Calculated properties

r2SCAN predicts that hexagonal In<sub>5</sub>PtY<sub>3</sub> [P-62m] has a Drude plasma frequency of 2.30 eV, a root-mean-square Fermi velocity of 4.22 ×10⁵ m/s, a bulk resistivity × electron mean free path of 41.3 ×10⁻¹⁶ Ω m², an ω<sub>p</sub>,min of 2.11 eV, a maximum Drude plasma frequency of 2.39 eV and a product of resistivity and electron mean free path along the most favourable axis of 40.3 ×10⁻¹⁶ Ω m².
r2SCAN + SOC predicts that cubic MnCr [Pm-3m] has a net spin magnetization of 0.31 T.
r2SCAN predicts that cubic Pt<sub>4</sub>Na<sub>3</sub>Ge<sub>4</sub> [I-43m] has an average QTAIM charge of Na of 0.84 e, an average QTAIM charge of Pt of -1.01 e and an average QTAIM charge of Ge of 0.38 e.
r2SCAN+rVV10 gives CsRb2As [P63/mmc] a calculated lowest direct bandgap of 0.25 eV.
r2SCAN predicts that triclinic UNi<sub>2</sub>K<sub>2</sub>Se<sub>4</sub> [P-1] has a DOS(E<sub>F</sub>) of 0.26 per eV per atom.
r2SCAN predicts that Gd4Zr3O12 [P1] has an elastic stiffness constant C<sub>45</sub> of 0.3 GPa, an elastic stiffness constant C<sub>46</sub> of 3.2 GPa and an elastic stiffness constant C<sub>56</sub> of 2.9 GPa.
r2SCAN gives tetragonal AlZn<sub>7</sub> [I4/mmm] a Drude plasma frequency of 11.19 eV, a root-mean-square Fermi velocity of 15.5 ×10⁵ m/s, a bulk resistivity × electron mean free path of 6.24 ×10⁻¹⁶ Ω m², an ω<sub>p</sub>,min of 10.82 eV, a maximum Drude plasma frequency of 11.37 eV and a product of resistivity and electron mean free path along the most favourable axis of 6.09 ×10⁻¹⁶ Ω m².
r2SCAN predicts that Sr2LaTaO6 [C2/m] has a La 5d orbital occupancy per atom of 1.2, an occupied La 5d band centre relative to the VBM of -2.24 eV, a La 4f orbital occupancy per atom of 0.3, an occupied La 4f band centre relative to the VBM of -1.18 eV, a Ta 5d orbital occupancy per atom of 2.3 and an occupied Ta 5d band centre relative to the VBM of -3.12 eV.
r2SCAN predicts that tetragonal Sc<sub>3</sub>SiC [P4/mbm] has a Drude plasma frequency of 2.92 eV, a root-mean-square Fermi velocity of 3.33 ×10⁵ m/s, a bulk resistivity × electron mean free path of 20.2 ×10⁻¹⁶ Ω m², an ω<sub>p</sub>,min of 2.80 eV, a maximum Drude plasma frequency of 3.16 eV and a product of resistivity and electron mean free path along the most favourable axis of 16.8 ×10⁻¹⁶ Ω m².
r2SCAN gives orthorhombic GaZn<sub>2</sub>SrGe [Imm2] a mean ε2 over 800–2500 nm (interband only, no Drude term) of 20.
r2SCAN+rVV10 gives ZnIrCl6 [C2] a Zn 3d orbital occupancy per atom of 10, a Zn 3d-band center vs. E<sub>F</sub> (occupied states) of -5.80 eV, an Ir 5d orbital occupancy per atom of 7.1, an Ir 5d-band center vs. E<sub>F</sub> (occupied states) of -3.02 eV, a Cl 3p orbital occupancy per atom of 5.4 and a Cl 3p-band center vs. E<sub>F</sub> (occupied states) of -2.85 eV.
r2SCAN predicts that tetragonal FeCrV [P4/nmm] (remark: metallic, and in good metals electrons carry most of the heat) has a bulk-to-shear modulus ratio of 1.30, a longitudinal wave velocity of 6.20 km s⁻¹, a shear-wave speed c<sub>s</sub> of 3.82 km s⁻¹, a v<sub>m</sub> of 4.21 km s⁻¹, a Debye temperature T<sub>D</sub> of 539 K and a minimum phonon thermal conductivity of 1.4 W/mK.
r2SCAN gives LaRhZn2 [Cmcm] an average QTAIM charge of La of 1.39 e, an average QTAIM charge of Rh of -1.10 e and an average QTAIM charge of Zn of -0.14 e.
r2SCAN+rVV10 predicts that PbTcI6 [C2/m] has a net spin moment of 0.00 Bohr magnetons per atom.
r2SCAN predicts that tetragonal ZnAg<sub>3</sub> [I4/mmm] has a resistivity–mean free path product along the worst axis of 8.72 ×10⁻¹⁶ Ω m².
r2SCAN+U gives h-erbium manganite a minimum Mn–O interatomic distance of 1.87 Å and a minimum Er–O interatomic distance of 2.25 Å.
r2SCAN+U predicts that monoclinic NaFe(SO<sub>4</sub>)F·2H<sub>2</sub>O [P2<sub>1</sub>/m] has a sodium electric field gradient (V<sub>zz</sub>) of -0.92 ×10²¹ V/m², a η of the EFG at Na of 0.33, a magnitude of the Na quadrupole coupling constant of 2.31 MHz, a position of the highest-frequency peak in the sodium NQR spectrum of 1.18 MHz, an iron electric field gradient (V<sub>zz</sub>) of 19.2 ×10²¹ V/m² and a η of the EFG at Fe of 0.12.
r2SCAN predicts that CsZnRuF6 [Imma] has a cesium electric field gradient (V<sub>zz</sub>) of -0.43 ×10²¹ V/m², a η of the EFG at Cs of 0.48, a magnitude of the Cs quadrupole coupling constant of 0.036 MHz, a position of the highest-frequency peak in the cesium NQR spectrum of 0.007 MHz, a zinc electric field gradient (V<sub>zz</sub>) of -4.17 ×10²¹ V/m² and a η of the EFG at Zn of 0.14.
r2SCAN predicts that rhombohedral lithium zirconium phosphate [R-3c] has a minimum P–O interatomic distance of 1.53 Å, a minimum Zr–O interatomic distance of 2.04 Å and a minimum Li–O interatomic distance of 2.38 Å.
r2SCAN predicts that hexagonal Sn<sub>3</sub>PdNi<sub>2</sub>La<sub>3</sub> [P-62m] (remark: metallic, and in good metals electrons carry most of the heat) has a bulk-to-shear modulus ratio of 2.06, a longitudinal wave velocity of 4.17 km s⁻¹, a shear-wave speed c<sub>s</sub> of 2.27 km s⁻¹, a v<sub>m</sub> of 2.53 km s⁻¹, a Debye temperature T<sub>D</sub> of 265 K and a minimum phonon thermal conductivity of 0.60 W/mK.
r2SCAN predicts that orthorhombic Al<sub>2</sub>Pd<sub>5</sub>La [Immm] has a lanthanum electric field gradient (V<sub>zz</sub>) of 2.99 ×10²¹ V/m², a η of the EFG at La of 0.58, a magnitude of the La quadrupole coupling constant of 14.9 MHz, a position of the highest-frequency peak in the lanthanum NQR spectrum of 3.08 MHz, an aluminum electric field gradient (V<sub>zz</sub>) of 1.52 ×10²¹ V/m² and a η of the EFG at Al of 0.60.
r2SCAN+rVV10 gives orthorhombic BiLa<sub>4</sub>Se<sub>2</sub>S [Imma] a formation enthalpy of -2.03 eV per atom.
r2SCAN+rVV10 predicts that monoclinic VMnTe<sub>4</sub> [P2/m] has a mean Bader atomic volume of manganese of 12.2 Å^3, a mean Bader atomic volume of vanadium of 11.6 Å^3 and a mean Bader atomic volume of tellurium of 33.4 Å^3.
r2SCAN gives monoclinic Al<sub>2</sub>V<sub>6</sub>Ti [C2/m] a first-neighbor distance r(V–V) of 2.55 Å, a minimum V–Al interatomic distance of 2.62 Å and a minimum Ti–V interatomic distance of 2.68 Å.
HSE06 gives rhombohedral HgK<sub>6</sub>F<sub>8</sub> [R-3] a calculated lowest direct bandgap of 5.40 eV, a calculated band gap including spin-orbit coupling of 5.27 eV and a calculated minimum vertical band gap in the presence of SOC of 5.30 eV.
r2SCAN gives monoclinic In<sub>2</sub>Ca<sub>3</sub>Si<sub>4</sub> [C2/m] an interband contribution to ε<sub>2</sub> at 0.5 eV of 16, an interband contribution to ε<sub>2</sub> at 0.75 eV of 9.1, an interband contribution to ε<sub>2</sub> at 1 eV of 12, an interband contribution to ε<sub>2</sub> at 1.25 eV of 16, an interband contribution to ε<sub>2</sub> at 1.5 eV of 23 and an interband contribution to ε<sub>2</sub> at 2 eV of 24.
r2SCAN predicts that monoclinic InAu<sub>4</sub>Sb [P2/c] has a Sb 5s orbital occupancy per atom of 1.8, a Sb 5s-band center vs. E<sub>F</sub> (occupied states) of -9.39 eV, a Sb 5p orbital occupancy per atom of 3.4 and a Sb 5p-band center vs. E<sub>F</sub> (occupied states) of -3.78 eV.
r2SCAN gives Hf3IrGa3 [Cmcm] an unscreened Drude plasma frequency ħω_p of 3.55 eV, a smallest principal value of unscreened ħω_p of 2.97 eV, a lowest-energy plasmon of 17.36 eV, a LSPR quality factor −ε′/ε″ (λ = 633 nm) of 0.11, a total solar absorptance of an opaque surface of 43 % and a visible light transmittance of a 10 nm film of 28 %.
r2SCAN+rVV10 gives monoclinic Sc<sub>2</sub>AcNa<sub>3</sub>Te<sub>6</sub> [C2/m] a scandium electric field gradient (V<sub>zz</sub>) of -0.25 ×10²¹ V/m², a η of the EFG at Sc of 0.27, a magnitude of the Sc quadrupole coupling constant of 1.31 MHz, a position of the highest-frequency peak in the scandium NQR spectrum of 0.278 MHz, an actinium electric field gradient (V<sub>zz</sub>) of 6.54 ×10²¹ V/m² and a η of the EFG at Ac of 0.12.
r2SCAN predicts that monoclinic PtHf<sub>2</sub>P [P2<sub>1</sub>/m] has an average QTAIM charge of Hf of 1.74 e, an average QTAIM charge of Pt of -2.00 e and an average QTAIM charge of P of -1.47 e.
r2SCAN predicts that tetragonal Rh<sub>4</sub>MgLa<sub>2</sub>Sb<sub>3</sub> [P-4m2] has a position of the reflectivity dip of 570 nm and a reflectance R(λ<sub>dip</sub>) of 46 %.
r2SCAN gives tetragonal Al<sub>4</sub>Ag<sub>3</sub>MgBa<sub>2</sub> [P-4m2] an unscreened Drude plasma frequency ħω_p of 4.23 eV, a smallest principal value of unscreened ħω_p of 3.47 eV, a lowest-energy plasmon of 10.36 eV, a LSPR quality factor −ε′/ε″ (λ = 633 nm) of 0.67, a total solar absorptance of an opaque surface of 35 % and a visible light transmittance of a 10 nm film of 36 %.